We ran GGA-PBEsol on chromium incorporated on the manganese sublattice (CrMn) in Fe$_{4}$Mn (space group R$\bar{3}$m) (1 in every 7 substituted) (remark: doubtful) and found that its substitutional energy is -0.2 eV.

When Ga substituting for Ge (next to 4 Ni, 1 Pd and 4 Pt) in PdPtNi2Ge2 (space group P4mm) (1 in 8) is calculated with GGA-PBEsol, the substitutional energy is -0.3 eV.

When Si substituting for Ge in Y2Rh3Ge (space group R-3m) (1 in 4) is calculated with MACE-MPA-0 (machine-learned potential), the substitutional energy is -0.4 eV.

When silicon incorporated on the gallium sublattice (SiGa) (site 2 of 4) in Ga$_{2}$InAsSb$_{2}$ (space group P3m1) (1 in every 12 substituted) is calculated with PET-OMAD-S (machine-learned potential), the substitutional energy is 0.8 eV.

We ran AM05 on Mg substituting for Al (site 2 of 4) in InAl4PAs4 (space group Imm2) (1 in 20) (remark: doubtful: it includes the strain energy of another functional's geometry) and found that its substitutional energy is 0.9 eV.

We ran GGA-PBEsol on aluminum incorporated on the lead sublattice (AlPb) in NbTiPb$_{2}$O$_{6}$ (space group Fm$\bar{3}$m) (1 in every 8 substituted) and found that its substitutional energy is 0.7 eV.

When iridium incorporated on the silicon sublattice (IrSi) in orthorhombic SiSe$_{2}$ (space group Ibam) (1 in every 12 substituted) is calculated with r²SCAN (remark: doubtful: it includes the strain energy of another functional's geometry), the substitutional energy is 2.4 eV.

We ran HSE on titanium incorporated on the niobium sublattice (TiNb) (site 1 of 2) in Ni$_{5}$Nb$_{3}$Sb$_{5}$ (space group C2) (1 in every 6 substituted) and found that its substitutional energy is -0.3 eV.

When germanium incorporated on the arsenic sublattice (GeAs) in PtLaAs (space group P6$_{3}$/mmc) (1 in every 12 substituted) is calculated with PET-OMat-S (machine-learned potential), the substitutional energy is 0.7 eV.

We ran HSE on germanium incorporated on the gallium sublattice (GeGa) (next to 1 As and 3 Sb) in Ga$_{3}$InAs$_{3}$Sb (space group P3m1) (1 in every 12 substituted) (remark: doubtful: it includes the strain energy of another functional's geometry) and found that its substitutional energy is 1.3 eV.

When iron incorporated on the iridium sublattice (FeIr) (next to 12 Ir) in CoIr$_{3}$ (space group P$\bar{6}$m2) (1 in every 27 substituted) is calculated with GGA-PBEsol, the substitutional energy is -0.4 eV.

When Se substituting for Cu in Cu2ZnSnS4 (space group I-42m) (1 in 10) is calculated with HSE (remark: doubtful: it includes the strain energy of another functional's geometry), the substitutional energy is 3.6 eV.

We ran PET-OMat-S+D3(BJ) (machine-learned potential) on Er substituting for Hf in 1T-HfS2 (space group P-3m1) (1 in 9) and found that its substitutional energy is 0.3 eV.

We ran LDA on silver incorporated on the germanium sublattice (AgGe) (site 3 of 3) in CaGe$_{2}$O$_{5}$ (space group P$\bar{1}$) (1 in every 8 substituted) (remark: doubtful: it includes the strain energy of another functional's geometry) and found that its substitutional energy is 8.0 eV.

When calcium incorporated on the lanthanum sublattice (CaLa) in LaMg$_{4}$Ba$_{3}$ (space group P4/mmm) (1 in every 4 substituted) is calculated with HSE, the substitutional energy is 0.2 eV.

We ran r²SCAN on germanium incorporated on the gallium sublattice (GeGa) (site 5 of 5) in AlGa$_{5}$AsSb$_{5}$ (space group Pm) (1 in every 20 substituted) (remark: doubtful) and found that its substitutional energy is 1.1 eV.